Simulation summary

[DD-RSH-CAM] ZnMgO₂ (space group Pmc2₁), antimony substitutional on zinc, an ordered alloy (remark: this charge state isn't settled): nearest-neighbour Sb–O distance, charge state +3 = 1.89 Å, displacement of Sb from the lattice site in charge state +3 = 0.27 Å, nearest-neighbour Sb–O distance, charge state +1 = 2.07 Å, displacement of Sb from the lattice site in charge state +1 = 0.06 Å
[DFT-r2SCAN] rhombohedral TiBaO₃ (space group R3m), antimony substitutional on titanium (remark: this charge state isn't settled): nearest-neighbour Sb–O distance, charge state +1 = 1.98 Å, displacement of Sb from the lattice site in charge state +1 = 0.13 Å, nearest-neighbour Sb–O distance, charge state -1 = 2.12 Å, displacement of Sb from the lattice site in charge state -1 = 0.14 Å